Mg2MnHfO6 in R3, temperature: 300 K by r2SCAN+U -> frequency at 50% cumulative lattice thermal conductivity for 100 nm grains 89 cm⁻¹, frequency at 90% cumulative lattice thermal conductivity for 100 nm grains 308 cm⁻¹
LaFeSi in P4/nmm by r2SCAN -> a-axis CTE at room temperature 9.7 ppm/°C, linear thermal expansion coefficient αb at room temperature 9.7 ppm/°C, axial thermal expansivity αc at room temperature 13.0 ppm/°C